La3Si2N3O4 [#119], N_{i}[0], simulation box of 60 atoms / HSE06 hybrid DFT / computed largest energy gap near the Fermi level: 1.925 eV / computed ε(lowest unoccupied) − ε(highest occupied): 1.925 eV / net spin magnetization integrated over the cell: 1 Bohr magnetons / highest spin magnetic moment among all atomic sites: 0.224 Bohr magnetons
scandium tin bismuth nitride (Sc4SnBiN2) [#187], O_{N}, substitution level 1/8 / HSE06 hybrid DFT / N(E) within ~0.4 eV of E_F: 0.381 states/eV per atom
yttrium nickel copper silicide (YNiCuSi2) [#119], Cu_{Ni}[0], 25 atoms per supercell, pure elements as reference / PET-OMat-S (machine-learned potential) / E_form: 0.6 eV
H3SeBr [R3m] / DD-r²SCANH / computed band gap E_g: 6.1 eV
YAlC [Cmcm], (110) surface, 16.2 Å film / r2SCAN meta-GGA / γ_surf: 2.2 J/m2
Cd3Hg2Se2Te3(010) slab [#8], thickness t = 9.0 Å / Stillinger-Weber (force field) / γ_surf: 0.6 J/m2
ScPdCuSn intermetallic [#216], (110) surface, thickness t = 9.1 Å / BLYP (remark: doubtful: it includes the strain energy of another functional's geometry) / γ_surf: 0.8 J/m2
Sr2Ag2ZrS5 [C2/m], neutral Zr-on-Sr antisite, 30-atom cell, from the pure elements / DFT (PBEsol) / E_form: 1.8 eV